First-principles data

breakdown of MoO₂(CH₃)Br already adsorbed on molybdenum (110) into MoO₂Br* and CH₃* by harmonic transition-state theory on rev-vdW-DF2 (remark: this method missed its lab check on barriers) → log10 of the forward rate constant in s⁻¹ (200 °C) 10.0, log10 of the forward rate constant in s⁻¹ (300 °C) 10.5, log10 of the forward rate constant in s⁻¹ (400 °C) 10.8, log10 of the backward rate constant in s⁻¹ (300 °C, per site at unit coverages) 7.7
AlH₂(hfac)* dissociation to AlH₂* + hfac* on the (0001) face of ruthenium, hfac: hexafluoroacetylacetonate by harmonic transition-state theory on rev-vdW-DF2 (remark: this method missed its lab check on barriers) → log10 of the forward rate constant in s⁻¹ (200 °C) 1.0, log10 of the forward rate constant in s⁻¹ (300 °C) 3.1, log10 of the forward rate constant in s⁻¹ (400 °C) 4.6, log10 of the backward rate constant in s⁻¹ (300 °C, per site at unit coverages) 10.4, log10 of the reaction probability per collision from the gas (300 °C) 0.0
COOH* → CO* + OH* on N/Ti-terminated TiN(100) by harmonic transition-state theory on RPBE//rev-vdW-DF2 (remark: the saddle is mainly another motion than the bond's breaking) → log10 of the forward rate constant in s⁻¹ (200 °C) 8.1, log10 of the forward rate constant in s⁻¹ (300 °C) 8.9, log10 of the forward rate constant in s⁻¹ (400 °C) 9.5, log10 of the backward rate constant in s⁻¹ (300 °C, per site at unit coverages) 2.1
the reaction CH3CH2CH2C* → CH2CH2CH2C* + H* on Ir(111) by harmonic transition-state theory on optB88-vdW//rev-vdW-DF2 (remark: the same calculation in rev-vdW-DF2 missed its lab check on barriers) → log10 of the forward rate constant in s⁻¹ (200 °C) 5.0, log10 of the forward rate constant in s⁻¹ (300 °C) 6.2, log10 of the forward rate constant in s⁻¹ (400 °C) 7.1, log10 of the backward rate constant in s⁻¹ (300 °C, per site at unit coverages) 6.5